First-principles data

compound & symmetry & case & method & theoretical lowest direct band-gap energy E_dir [eV] \\
\hline
ordered AlAs0.5Sb0.5 & Aem2, #39 & constrained to the Ga2AsSb lattice & DFT-PBEsol & 0.939 \\
LaSO & Cmce, #64 & - & B3PW91 & 3.608 \\
In4Ga3P3As4 & R3m, #160 & under an applied pressure of 4.5 GPa & TASK & 1.125 \\
Pb4GeSe2Te3 & I4mm & on the lattice of Pb4SnSe2Te3 & LC-ωPBE+SOC & 3.394 \\